Computed values

| crystal | space group | case | theory | remark | result |
|---|---|---|---|---|---|
| L10 NiCu | P4/mmm | - | LDA | - | mean Fermi speed 3.108 10⁵ m/s |
| Mg3ScAg4 | Im-3m, #229 | - | LDA | - | volume 17 A^3/atom |
| Au2GaBSi2 | P-6m2, #187 | - | LDA | - | electronic density of states near the Fermi level (within about 0.2 eV) 0.235 states/eV per atom |
| Hf2Zr3MoN6 | Cm | -2.25% biaxial strain in the (100) plane, other dimensions held | GGA-PBE | - | electronic density of states near the Fermi level (within about 0.4 eV) 0.349 states/eV per atom; E(ε) − E(0) 24.39 meV/atom; direction-averaged in-plane stress σip (positive for tension) -15.53 GPa |
| Cd2SSe | Cm, #8 | - | GGA-PBEsol | - | volume 26 A^3/atom |
| Bi2SeTe2 | - | sheet | GGA-PBEsol | - | hole effective mass (harmonic mean over directions) 0.562 m₀ |
| MgCd2CoO4 | Cm, #8 | -4.5% [001] uniaxial strain | GGA-PBEsol | - | cell parameter a 5.953 Å; length of lattice vector b 3.438 Å; cell length c 10.64 Å; D_calc 5.673 g/cm^3; nearest-neighbor distance averaged over all atoms 2.012 Å; minimum first-shell distance around Cd 2.136 Å |
| HfTaVC3 | C2/c, #15 | - | PET-MAD-S 1.6 (machine-learned potential) | - | volume 11 A^3/atom |
| ZrFe6Ge6 | P6/mmm, #191 | nonmagnetic calculation | GGA-PBEsol | doubtful: it includes the strain energy of another functional's geometry | energy difference E − E(FM start) 116.1 meV per Fe atom |
| K4PtNiH4 | P4/mmm | -1% uniaxial strain along [110] | GGA-PBEsol | - | volume 19 A^3/atom |
| Cd3ZnTe4 | Cm | +3% biaxial strain in the (001) plane, other dimensions held | GLLB-SC | - | electron effective mass m* 0.08 m₀ |
| Mo2PtAg | Pmm2 | -1.2% uniaxial strain along [010] | LDA | - | cell parameter a 2.703 Å; length of lattice vector b 4.432 Å; cell length c 4.978 Å; D_calc 13.78 g/cm^3; nearest-neighbor distance averaged over all atoms 2.693 Å; minimum first-shell distance around Ag 2.703 Å |